Simulation summary

r²SCAN run on SrCa2Cu2Si2 (R-3m) finished: reflectivity for light of wavelength 450 nm = 49 %, reflectivity for light of wavelength 550 nm = 57 %, reflectivity for light of wavelength 633 nm = 53 %, reflectivity for light of wavelength 650 nm = 52 %
r²SCAN run on HfSc₅N₅ (C2/m, monoclinic) finished: reflectivity for light of wavelength 450 nm = 15 %, reflectivity for light of wavelength 550 nm = 32 %, reflectivity for light of wavelength 633 nm = 40 %, reflectivity for light of wavelength 650 nm = 41 %
r²SCAN run on Pd₈Sc₂Te (P4/mmm, tetragonal) finished: reflectivity for light of wavelength 450 nm = 56 %, reflectivity for light of wavelength 550 nm = 62 %, reflectivity for light of wavelength 633 nm = 57 %, reflectivity for light of wavelength 650 nm = 56 %
r²SCAN run on Ga₄Zn (Fmmm, orthorhombic) finished: reflectivity for light of wavelength 450 nm = 92 %, reflectivity for light of wavelength 550 nm = 89 %, reflectivity for light of wavelength 633 nm = 91 %, reflectivity for light of wavelength 650 nm = 91 %
r²SCAN+rVV10 run on silver indium selenide (P3m1, trigonal) finished: reflectivity for light of wavelength 450 nm = 30 %, reflectivity for light of wavelength 550 nm = 25 %, reflectivity for light of wavelength 633 nm = 24 %, reflectivity for light of wavelength 650 nm = 23 %
r²SCAN run on Ir₅RuNb₆ (C2/m, monoclinic) finished: reflectivity for light of wavelength 450 nm = 62 %, reflectivity for light of wavelength 550 nm = 59 %, reflectivity for light of wavelength 633 nm = 53 %, reflectivity for light of wavelength 650 nm = 52 %
r²SCAN run on Al₉Rh₂Ca (I4₁/amd, tetragonal) finished: reflectivity for light of wavelength 450 nm = 60 %, reflectivity for light of wavelength 550 nm = 59 %, reflectivity for light of wavelength 633 nm = 60 %, reflectivity for light of wavelength 650 nm = 60 %
r²SCAN run on Al₄Pt₂Ca (Pnma, orthorhombic) finished: reflectivity for light of wavelength 450 nm = 38 %, reflectivity for light of wavelength 550 nm = 66 %, reflectivity for light of wavelength 633 nm = 72 %, reflectivity for light of wavelength 650 nm = 73 %
r²SCAN run on RhCoTi₂ (Fm-3m, cubic) finished: reflectivity for light of wavelength 450 nm = 53 %, reflectivity for light of wavelength 550 nm = 49 %, reflectivity for light of wavelength 633 nm = 49 %, reflectivity for light of wavelength 650 nm = 48 %
r²SCAN+rVV10 run on Bi₂Ga₂In₅ (Cmce, orthorhombic) finished: reflectivity for light of wavelength 450 nm = 80 %, reflectivity for light of wavelength 550 nm = 81 %, reflectivity for light of wavelength 633 nm = 81 %, reflectivity for light of wavelength 650 nm = 81 %
r²SCAN run on RhCo₄S₈ (C2/m, monoclinic) finished: reflectivity for light of wavelength 450 nm = 43 %, reflectivity for light of wavelength 550 nm = 45 %, reflectivity for light of wavelength 633 nm = 46 %, reflectivity for light of wavelength 650 nm = 46 %
r²SCAN run on Rh₃SrB₂ (P6/mmm, hexagonal) finished: reflectivity for light of wavelength 450 nm = 38 %, reflectivity for light of wavelength 550 nm = 48 %, reflectivity for light of wavelength 633 nm = 52 %, reflectivity for light of wavelength 650 nm = 53 %
r²SCAN run on ZrPt₂Si (Cmcm, orthorhombic) finished: reflectivity for light of wavelength 450 nm = 52 %, reflectivity for light of wavelength 550 nm = 53 %, reflectivity for light of wavelength 633 nm = 51 %, reflectivity for light of wavelength 650 nm = 51 %
r²SCAN run on Ni5RhZn4 (P4/mmm) finished: reflectivity for light of wavelength 450 nm = 54 %, reflectivity for light of wavelength 550 nm = 64 %, reflectivity for light of wavelength 633 nm = 68 %, reflectivity for light of wavelength 650 nm = 68 %
r²SCAN run on BaCa3Pt (Pm-3m) finished: reflectivity for light of wavelength 450 nm = 48 %, reflectivity for light of wavelength 550 nm = 46 %, reflectivity for light of wavelength 633 nm = 53 %, reflectivity for light of wavelength 650 nm = 54 %
r²SCAN run on Cu₄Zr₃Ge₆ (I4/mmm, tetragonal) finished: reflectivity for light of wavelength 450 nm = 49 %, reflectivity for light of wavelength 550 nm = 56 %, reflectivity for light of wavelength 633 nm = 58 %, reflectivity for light of wavelength 650 nm = 59 %
r²SCAN run on fcc praseodymium (Fm-3m, cubic) finished: reflectivity for light of wavelength 450 nm = 60 %, reflectivity for light of wavelength 550 nm = 61 %, reflectivity for light of wavelength 633 nm = 65 %, reflectivity for light of wavelength 650 nm = 66 %
r²SCAN+rVV10 run on La₅AsSe₄ (I4/mmm, tetragonal) finished: reflectivity for light of wavelength 450 nm = 19 %, reflectivity for light of wavelength 550 nm = 19 %, reflectivity for light of wavelength 633 nm = 17 %, reflectivity for light of wavelength 650 nm = 18 %
r²SCAN run on GaInBa (P4/nmm, tetragonal) finished: reflectivity for light of wavelength 450 nm = 58 %, reflectivity for light of wavelength 550 nm = 65 %, reflectivity for light of wavelength 633 nm = 63 %, reflectivity for light of wavelength 650 nm = 63 %
r²SCAN run on Ni₆Ge₂H (Fm-3m, cubic) finished: reflectivity for light of wavelength 450 nm = 55 %, reflectivity for light of wavelength 550 nm = 64 %, reflectivity for light of wavelength 633 nm = 71 %, reflectivity for light of wavelength 650 nm = 71 %
r²SCAN run on Al₂Ir₂Ba (P4/nmm, tetragonal) finished: reflectivity for light of wavelength 450 nm = 55 %, reflectivity for light of wavelength 550 nm = 52 %, reflectivity for light of wavelength 633 nm = 55 %, reflectivity for light of wavelength 650 nm = 55 %
r²SCAN run on Bi₆AsO₁₂ (R-3, rhombohedral) finished: reflectivity for light of wavelength 450 nm = 20 %, reflectivity for light of wavelength 550 nm = 18 %, reflectivity for light of wavelength 633 nm = 15 %, reflectivity for light of wavelength 650 nm = 15 %
r²SCAN run on Mo₅TiSi₂ (P-4m2, tetragonal) finished: reflectivity for light of wavelength 450 nm = 57 %, reflectivity for light of wavelength 550 nm = 61 %, reflectivity for light of wavelength 633 nm = 59 %, reflectivity for light of wavelength 650 nm = 59 %
r²SCAN run on Ba2AuSi (Cmcm) finished: reflectivity for light of wavelength 450 nm = 31 %, reflectivity for light of wavelength 550 nm = 37 %, reflectivity for light of wavelength 633 nm = 36 %, reflectivity for light of wavelength 650 nm = 37 %
r²SCAN run on Mn3Sn (Pm-3n) finished: reflectivity for light of wavelength 450 nm = 47 %, reflectivity for light of wavelength 550 nm = 53 %, reflectivity for light of wavelength 633 nm = 57 %, reflectivity for light of wavelength 650 nm = 58 %
r²SCAN run on GaNi₇ (Fm-3m, cubic) finished: reflectivity for light of wavelength 450 nm = 63 %, reflectivity for light of wavelength 550 nm = 61 %, reflectivity for light of wavelength 633 nm = 65 %, reflectivity for light of wavelength 650 nm = 66 %
r²SCAN run on MgZrAgIn (Pmmm) finished: reflectivity for light of wavelength 450 nm = 37 %, reflectivity for light of wavelength 550 nm = 44 %, reflectivity for light of wavelength 633 nm = 45 %, reflectivity for light of wavelength 650 nm = 46 %
r²SCAN run on Bi₃Pd₄ (I4/mmm, tetragonal) finished: reflectivity for light of wavelength 450 nm = 52 %, reflectivity for light of wavelength 550 nm = 61 %, reflectivity for light of wavelength 633 nm = 67 %, reflectivity for light of wavelength 650 nm = 67 %
r²SCAN run on ZnRh₅ (C2/m, monoclinic) finished: reflectivity for light of wavelength 450 nm = 68 %, reflectivity for light of wavelength 550 nm = 75 %, reflectivity for light of wavelength 633 nm = 78 %, reflectivity for light of wavelength 650 nm = 79 %
r²SCAN run on Ni₇Gd₂ (R-3m, rhombohedral) finished: reflectivity for light of wavelength 450 nm = 56 %, reflectivity for light of wavelength 550 nm = 60 %, reflectivity for light of wavelength 633 nm = 63 %, reflectivity for light of wavelength 650 nm = 63 %
r²SCAN+rVV10 run on Sr6Sb3O2 (I4/mmm) finished: reflectivity for light of wavelength 450 nm = 23 %, reflectivity for light of wavelength 550 nm = 19 %, reflectivity for light of wavelength 633 nm = 16 %, reflectivity for light of wavelength 650 nm = 16 %
r²SCAN run on In₃Ho₅ (P6₃/mcm, hexagonal) finished: reflectivity for light of wavelength 450 nm = 45 %, reflectivity for light of wavelength 550 nm = 58 %, reflectivity for light of wavelength 633 nm = 56 %, reflectivity for light of wavelength 650 nm = 55 %